Simulation summary

According to PBEsol, AuCuSb2 (P-3m1) has a formation energy of 0.0 eV per atom.
According to PBE+D3(BJ), AlB5N4P2 (P3m1) has a formation energy of -0.2 eV per atom.
According to r2SCAN+D3(BJ), PtS2 (Pa-3) has a formation energy of -0.3 eV per atom. When PtS2 (P-3m1) is measured, the formation enthalpy is -108.8 kJ/mol.
According to LDA, Hf2ZrNbO8 (Pmm2) (remark: doubtful: it includes the strain energy of another functional's geometry) has a formation energy of -3.6 eV per atom.
At the MACE-MPA-0 (machine-learned potential) level, SnTiO4 (F-43m) shows a formation energy of -2.3 eV per atom.
According to LDA, Ge3Sn (P3m1) has a formation energy of 0.1 eV per atom.
According to MACE-MPA-0 (machine-learned potential), Ag6Cu6Sn3Sb (Pmm2) has a formation energy of 0.1 eV per atom.
At the PET-OMat-S (machine-learned potential) level, InGaSeTe (R3m) (remark: doubtful: it includes the strain energy of another functional's geometry) shows a formation energy of -0.4 eV per atom.
At the LDA level, HfZr2O6 (P-3m1) (remark: doubtful: it includes the strain energy of another functional's geometry) shows a formation energy of -3.9 eV per atom.
At the vdW-DF-C09 level, CuO (P4/nmm) (remark: doubtful: it relaxed to a cell whose proportions differ from the given one's by over 8%) shows a formation energy of -0.6 eV per atom. Experimentally, CuO (C2/c) has a formation enthalpy of -155.85 kJ/mol (298 K).
At the PBE level, Hf3P2S3 (P-62m) (remark: doubtful: it includes the strain energy of another functional's geometry) shows a formation energy of -1.2 eV per atom.
According to SevenNet-l3i5 (machine-learned potential), Sr4As2O (I4/mmm) has a formation energy of -1.6 eV per atom.
According to MACE-MPA-0 (machine-learned potential), CoPtCu2 (P2/m) has a formation energy of 0.0 eV per atom.
According to PBE+U, K4MgFe3F12 (Cmmm) has a formation energy of -3.0 eV per atom.
At the SevenNet-0 (machine-learned potential) level, AgInGe2O6 (R-3) shows a formation energy of -1.3 eV per atom.
According to AM05, Hf3CN2 (C2/m) (C2/m configuration, 50% heteroatomic pairs) (remark: doubtful: it includes the strain energy of another functional's geometry) has a formation energy of -1.6 eV per atom.
At the PBE level, InLiO (P4/mmm) (remark: doubtful: it includes the strain energy of another functional's geometry) shows a formation energy of -1.1 eV per atom.
At the PET-MAD-S 1.6 (machine-learned potential) level, Cs2PbSnI6 (P4/mmm) shows a formation energy of -1.3 eV per atom.
According to PW91, Al8C3Sn3 (C2/m) (remark: doubtful: it includes the strain energy of another functional's geometry) has a formation energy of 0.2 eV per atom.
According to LDA, SrCaO2 (P-6m2) has a formation energy of -3.3 eV per atom.
According to PET-OMAD-S (machine-learned potential), defect chalcopyrite HgIn2Te4 (I-4) has a formation energy of -0.3 eV per atom.
According to PET-OMAD-S (machine-learned potential), In3Al2As4Sb (Cm) has a formation energy of -0.2 eV per atom.
According to PBE, CsPbSnI5 (Fmmm) has a formation energy of -1.0 eV per atom.
According to r2SCAN, Ge6Sn2Se7Te (Pm) (remark: doubtful: it includes the strain energy of another functional's geometry) has a formation energy of -0.2 eV per atom.
According to PBE+D3(BJ), AgCu2Sn (P3m1) (remark: doubtful: it includes the strain energy of another functional's geometry) has a formation energy of 0.1 eV per atom.
According to PBE+D3(BJ), Mo3ReS4Se4 (P-6m2) has a formation energy of -0.7 eV per atom.
According to PBEsol, SnGeSb4Te8 (Cm) has a formation energy of 0.0 eV per atom.
According to PBE, Ti4AlC3 (P6_3/mmc) has a formation energy of -0.8 eV per atom.
At the PBE level, In5GaAs6 (Pm) shows a formation energy of -0.2 eV per atom.
At the PBE+D3(BJ) level, MgHgCl4 (P-4m2) shows a formation energy of -1.3 eV per atom.
According to PBEsol, Sc3TiO6 (P-62m) has a formation energy of -3.2 eV per atom.
According to PBE, Ta2Nb2WB5 (R-3m) has a formation energy of -0.6 eV per atom.